Calculated properties

PBEsol+D3(BJ) gives a neutral P-on-Ga antisite (site 3 of 3) in AlGa3B2P6 [Pm] (24-atom cell) (remark: doubtful) a total magnetic moment per cell of 0.142 μ_B and a largest local spin magnetic moment μ_spin of 0.059 μ_B.
GGA-PBE predicts that a silver dopant on a cadmium site in zincblende CdSe [F-43m] (1 in 16) (remark: doubtful) has a total magnetic moment per cell of 0.138 μ_B and a largest local spin magnetic moment μ_spin of 0.016 μ_B.
GGA-PBEsol gives a neutral gallium-on-phosphorus antisite defect (site 3 of 4) in Al2Ga3InP6 [R3] (24-atom cell) (remark: doubtful) a total magnetic moment per cell of 0.144 μ_B and a largest local spin magnetic moment μ_spin of 0.021 μ_B.
vdW-DF gives a sulfur dopant on a nitrogen site (site 1 of 2) in BN [P-6m2] (1 in 18) a total magnetic moment per cell of 1 μ_B.